DFT results

Within PBE+D3(BJ), ZnSnO2 in P4/nmm is found to have an electron effective mass of 0.38 electron masses.